Computed values

Al$_{3}$S$_{4}$ (C2/m) by DFT-PBEsol → ΔH$_{f}$ -0.96 eV per atom
TiCu$_{2}$ (Cmcm), uniaxially strained by +0.75% along [001] by EAM (force field) (remark: doubtful: it relaxed to a cell whose proportions differ from the given one's by over 8%) → average volume per atom 13.9 Å³/atom
MgCd$_{4}$Zn$_{2}$Te$_{7}$ (Imm2), uniaxially strained by -1% along [100] by hybrid DFT (HSE06) → computed E$_{gap}$ 1.81 eV
scheelite-type SrMoO4 (I41/a), at 4 GPa by hybrid DFT (HSE06) → computed min. direct gap 5.379 eV, orientationally averaged effective hole mass (harmonic average) 2.355 m₀
TlGaSeTe (P-6m2) by r2SCAN+D3(BJ) → average volume per atom 30.3 Å³/atom
Co$_{3}$Ni$_{5}$ (I-4m2), same cell size and shape as Rh$_{3}$Ni$_{5}$ by DFT-PBEsol → magnetization M 1.09 μB per atom
PtCo3Al4 (Im-3m) by DFT (LDA) → ΔH$_{f}$ -0.68 eV per atom
TiNiCu$_{2}$ (F-43m) by MACE-MPA-0 (machine-learned potential) → lowest optical-branch frequency at the BZ center (negative for an imaginary mode) 133.7 cm-1